HfRh2Al5 (I4/mmm); DFT (r2SCAN); Hf-5d N(EF) per eV per Hf atom 1.13; Rh-4d N(EF) per eV per Rh atom 0.71; Al-3p N(EF) per eV per Al atom 0.21
Mg5Pt4Au (P4/mmm); DFT (r2SCAN); Pt-5d N(EF) per eV per Pt atom 0.11; Au-5d N(EF) per eV per Au atom 0.054
CaNiCuGa2 (I-4m2); DFT (r2SCAN); Ca-3d N(EF) per eV per Ca atom 0.42; Ni-3d N(EF) per eV per Ni atom 0.64; Cu-3d N(EF) per eV per Cu atom 0.11; Ga-4s N(EF) per eV per Ga atom 0.058; Ga-4p N(EF) per eV per Ga atom 0.52
MnNiRhIn (F-43m); DFT (r2SCAN); Mn-3d N(EF) per eV per Mn atom 0.14; Ni-3d N(EF) per eV per Ni atom 0.22; Rh-4d N(EF) per eV per Rh atom 0.29; In-5s N(EF) per eV per In atom 0.034; In-5p N(EF) per eV per In atom 0.24
Ca3Au5Ga6 (Pmmn); DFT (r2SCAN); Ca-3d N(EF) per eV per Ca atom 0.34; Au-5d N(EF) per eV per Au atom 0.086; Ga-4s N(EF) per eV per Ga atom 0.054; Ga-4p N(EF) per eV per Ga atom 0.41
La2AgSi3 (Imm2); DFT (r2SCAN); La-5d N(EF) per eV per La atom 0.79; La-4f N(EF) per eV per La atom 0.080; Ag-4d N(EF) per eV per Ag atom 0.049; Si-3p N(EF) per eV per Si atom 0.21
Y5Al2Sb (I4/mcm); DFT (r2SCAN); Y-4d N(EF) per eV per Y atom 1.21; Al-3p N(EF) per eV per Al atom 0.26; Sb-5s N(EF) per eV per Sb atom 0.007; Sb-5p N(EF) per eV per Sb atom 0.062
TbNiAl (P-62m); DFT (r2SCAN); Tb-5d N(EF) per eV per Tb atom 0.80; Ni-3d N(EF) per eV per Ni atom 0.48; Al-3p N(EF) per eV per Al atom 0.63